First-principles data

[r2SCAN+rVV10] CH2/α-cristobalite SiO2(101), single-silanol density 4.9 nm⁻², adsorbed without dissociation, 0.61/nm² (remark: at best metastable, as a reacted form is lower in r2SCAN+rVV10): adsorbate charge state from Bader charge analysis (net charge, electron gain negative) = -0.15 e, E_vac(after adsorption) − E_vac(before adsorption) = -0.16 eV, unsigned net spin moment of the adsorbate by Hirshfeld population analysis = 0.00 μB
[harmonic transition-state theory on r2SCAN+rVV10//rev-vdW-DF2] elementary step SiH2CH3* → CH3* + SiH2* on CoSi2(110) with mixed Co/Si termination (remark: the same calculation in rev-vdW-DF2 missed its lab check on barriers): log10 k_f(200 °C) in s⁻¹ = 0.5, log10 k_f(300 °C) in s⁻¹ = 2.6, log10 k_f(400 °C) in s⁻¹ = 4.1, log10 of the reverse rate constant in s⁻¹ at 300 °C, per site at unit coverages = 4.7
[RPBE//rev-vdW-DF2] C2H5* ⟶ C2H4* + H* at the Si-terminated (011) facet of IrSi (lattice constants b < a < c) (remark: not checked against measurements): ΔE_r (each adsorbed species calculated separately) = 0.73 eV
[CCSD(T)//ωB97X-D3(BJ)] the gas-phase dissociative electron attachment e⁻ + Zn(SH) → Zn + SH⁻ (remark: not checked against measurements): thermochemical reaction threshold ΔE(0 K) = -1.04 eV
[a collision-limit estimate on ωB97M(2)//PBE0-D3(BJ)] the gas-phase reaction ReI(CO)5 → ReI(CO)4 + CO (remark: not checked against measurements): maximum possible log10 k∞ at 200 °C, k∞ in s⁻¹ = 2.8, maximum possible log10 k∞ at 300 °C, k∞ in s⁻¹ = 5.5, maximum possible log10 k∞ at 400 °C, k∞ in s⁻¹ = 7.4
[LAK on r2SCAN geometries] amorphous InZnO_x (In/Zn = 1/5), Zn atom (bonded to 4 O; to 5 O without the defect; 2.12 Å from the defect) at an O vacancy (charge 0; the missing O was bonded to 1 In and 3 Zn; nearest metals Zn at 1.7 Å, Zn at 1.8 Å, Zn at 2.1 Å, In at 2.2 Å and Zn at 2.9 Å) (remark: such values missed their lab check; a learned potential made the glass; it may ionize in a larger cell): zinc-67 quadrupolar coupling C_Q = 28.0 MHz
[LAK] S-phase Al2CuMg, r2SCAN cell and atomic positions, with b > c > a: v_F (Fermi-surface average) = 10.6 ×10⁵ m/s
[r2SCAN+rVV10] regular Hf-O bond near the interface of orthorhombic Hf0.5Zr0.5O2(100) on amorphous SiO2, 0.2 Å into the orthorhombic Hf0.5Zr0.5O2 from interface 1, total charge 0, reaction: among the atoms of Hf-O + H2O, a step that breaks Hf-O, O-Si and O-H and forms O-H (remark: one path at one site in one model; not checked against measurements): energy of the reaction-path starting point relative to the neutral site and H2O at infinite separation = -1.24 eV, energy of the final state with respect to the neutral site plus free H2O = -1.01 eV
[ωB97M-V//ωB97X-D3(BJ)] gas-phase dissociation SnMe2(OH)2⁺ → SnMe(OH)2⁺ + CH3 (remark: not checked against measurements): 0 K dissociation energy = 0.56 eV
[LDA] polar orthorhombic (Pca21) HfO2 with Gd on 12.5% of the cation sites, Ge on 6.25% of the cation sites and compensating vacancies on 3.12% of the O sites, stress-free, one quasi-random Hf26Gd4Ge2O62 cell, single domain, axis 1 the long one and 3 along the polarization as counted from fluorite (remark: not checked against measurements): elastic constant C44 = 65 GPa, elastic constant C55 = 45 GPa, elastic constant C66 = 96 GPa
[optB88-vdW//r2SCAN+rVV10] clean TiN(100) surface, reaction [C2H5O]* + Ru(PhEt)(Et-chd) → [C2H5O]Ru(PhEt)* + Et-chd (Ru(PhEt)(Et-chd) = (1-ethyl-1,4-cyclohexadiene)(ethylbenzene)ruthenium) at a full inhibitor layer of ethanol (bound by EtOH → C2H5O* + ½ H2; 6.7 per nm²), 1.78 nm² supercell (remark: not checked against measurements; from a constrained structure, not a true saddle; its electronic state is in doubt): E_TS − E_IS, with the adsorbed state as initial state (IS) = 5.95 eV
[PW6B95-D3(BJ)//ωB97X-D3(BJ)] gas-phase reaction HfCpCl3 + Si(OOH)(OSiH3)3 → Hf(OOSi(OSiH3)3)CpCl2 + HCl, second reactant: a molecular model of a hydroperoxide; surface modeled: silica (remark: not checked against measurements; the saddle lies below the separated products; another of the model's groups binds in the highest saddle, which may lie too low): enthalpy of activation at 298 K (singlet pathway, from separated reactants) = -24.8 kJ mol⁻¹
[LAK + Landauer transport] Σ3 (111)[1-10] symmetric tilt grain boundary in bcc Ta (remark: the same calculation in r2SCAN missed its lab check; a lower structure may exist; may depend on the cell's size): resistance-area product = 1.09 fΩ m², average electron reflection coefficient = 64.1 %, ballistic Landauer conductance per unit area = 0.5866 ×10¹⁵ S/m²
[LAK on r2SCAN geometries] a-InGaZnO (In:Ga:Zn = 4:1:1), In atom (bonded to 5 O; to 6 O without the defect; 2.36 Å from the defect) at an O vacancy (charge +2; the missing O was bonded to 3 In and 1 Zn; nearest metals In at 2.3 Å, In at 2.4 Å, In at 2.4 Å, Zn at 2.7 Å and Ga at 3.6 Å) (remark: such values missed their lab check, which had only other elements; a learned potential made the glass; includes a lasting rearrangement of the glass): quadrupole coupling constant C_Q of ¹¹⁵In = -279 MHz
[r²SCAN] Nb at the Mo/β-Si3N4 coincidence phase boundary, (110) plane of Mo against (0001) plane of β-Si3N4, substitutional at the Mo site under greatest compression, 1.05 nm² per solute, 15:2 supercell matching, rotation 19.5°, in-plane strain in Si3N4 of 3.6% and 1.5% (remark: not checked against measurements; an idealized interface, with no sites tried inside the Si3N4): segregation energy relative to a substitutional site in bulk Mo (negative = favorable segregation) = -0.49 eV
[PBEsol ΔSCF on r2SCAN geometries] pair of Pt(111) electrodes separated by amorphous SiO2, O atom (bonded to 2 Si at 1.61 to 1.62 Å with an angle of 169°; 4.9 Å into the amorphous SiO2 from the electrode's outer plane) in a stack (remark: atoms' shifts narrowly missed their lab check; one small model of the interface; the stack has a lower, rebuilt form; the shift's zero is unsure by a few tenths of an eV): O 1s XPS chemical shift referenced to the average binding energy of amorphous SiO2 sites 3 to 5.5 Å from the metal = 0.22 eV, initial-state part of the O 1s XPS chemical shift, measured from the mean peak position 3–5.5 Å away from the metal in the amorphous SiO2 = 0.12 eV, core-hole screening contribution to the O 1s shift with respect to the average line in the amorphous SiO2 between 3 and 5.5 Å from the metal = 0.10 eV